Computed values

When a Si vacancy near the interface of HfO2/SiO2 on Si(110) (4.4 Å into the Si from interface 1, the upper (110) face of Si against SiO2, at a site bonded to 4 Si) is calculated with HSE06 (remark: one site in one model; shallow levels aren't counted; a nearby site is lower; a lower state of another sort isn't counted), the most stable defect charge state with the Fermi energy at the top of the silicon valence band is 1 e and the stable charge state at the Si CBM is -2 e.